First-principles data

According to DFT-r2SCAN, Ni5GaAl2 (I4/mmm) has an electric field gradient V<sub>zz</sub> at Ga of 1.22 ×10²¹ V/m², a η<sub>Q</sub>(Ga) of 0.00, an absolute value of the nuclear quadrupole coupling constant of gallium of 5.04 MHz, a highest NQR transition frequency for Ga of 2.52 MHz, an electric field gradient V<sub>zz</sub> at Al of 0.06 ×10²¹ V/m² and a η<sub>Q</sub>(Al) of 0.00.
According to DFT-r2SCAN, ThCr<sub>2</sub>Ge<sub>2</sub> (I4/mmm, #139) has an electric field gradient V<sub>zz</sub> at Th of -4.57 ×10²¹ V/m², a η<sub>Q</sub>(Th) of 0.00, an absolute value of the nuclear quadrupole coupling constant of thorium of 343 MHz, a highest NQR transition frequency for Th of 103 MHz, an electric field gradient V<sub>zz</sub> at Cr of 1.66 ×10²¹ V/m² and a η<sub>Q</sub>(Cr) of 0.00.
At the DFT-r2SCAN level, Ta<sub>2</sub>Ru<sub>5</sub>GaB<sub>2</sub> (P4/mbm, #127) shows an electric field gradient V<sub>zz</sub> at Ta of 12.6 ×10²¹ V/m², a η<sub>Q</sub>(Ta) of 0.29, an absolute value of the nuclear quadrupole coupling constant of tantalum of 966 MHz, a highest NQR transition frequency for Ta of 205 MHz, an electric field gradient V<sub>zz</sub> at Ga of 2.71 ×10²¹ V/m² and a η<sub>Q</sub>(Ga) of 0.00.
According to r²SCAN+rVV10, KSbSiS<sub>4</sub> (P2<sub>1</sub>/c, #14) has an electric field gradient V<sub>zz</sub> at K of 1.17 ×10²¹ V/m², a η<sub>Q</sub>(K) of 0.40, an absolute value of the nuclear quadrupole coupling constant of potassium of 1.70 MHz, a highest NQR transition frequency for K of 0.872 MHz, an electric field gradient V<sub>zz</sub> at Sb of -14.8 ×10²¹ V/m² and a η<sub>Q</sub>(Sb) of 0.09.
At the DFT-r2SCAN level, Ni3ZnB (Pmma) shows an electric field gradient V<sub>zz</sub> at Zn of 0.23 ×10²¹ V/m², a η<sub>Q</sub>(Zn) of 0.62, an absolute value of the nuclear quadrupole coupling constant of zinc of 0.690 MHz, a highest NQR transition frequency for Zn of 0.194 MHz, an electric field gradient V<sub>zz</sub> at B of 0.53 ×10²¹ V/m² and a η<sub>Q</sub>(B) of 0.88.
According to r²SCAN+rVV10, C<sub>5</sub>H<sub>13</sub>N<sub>3</sub>O<sub>4</sub>S (P-1, #2) has an electric field gradient V<sub>zz</sub> at S of -22.8 ×10²¹ V/m², a η<sub>Q</sub>(S) of 0.84, an absolute value of the nuclear quadrupole coupling constant of sulfur of 38.2 MHz and a highest NQR transition frequency for S of 21.2 MHz.
At the r²SCAN+U level, V(PO<sub>4</sub>)F (P-1, #2) shows an electric field gradient V<sub>zz</sub> at P of 1.70 ×10²¹ V/m², a η<sub>Q</sub>(P) of 0.94, an electric field gradient V<sub>zz</sub> at F of 11.8 ×10²¹ V/m² and a η<sub>Q</sub>(F) of 0.26.
At the DFT-r2SCAN level, LaSi (Cmcm, #63) shows an electric field gradient V<sub>zz</sub> at Si of -3.36 ×10²¹ V/m² and a η<sub>Q</sub>(Si) of 0.77.